DFT results

Crystal, Space group, Case, Method, Result, expt.
zincblende beryllium monosulfide, -, -, LC-ωPBE, calculated E_gap 8.85 eV, band gap 5.5 eV
iridium(IV) oxide, "P42/mnm, no. 136", -1.5% uniaxial strain along [001], SevenNet-0 (machine-learned potential), strain energy 1.691 meV per atom; uniaxial stress σ (positive in tension) -3.326 GPa, -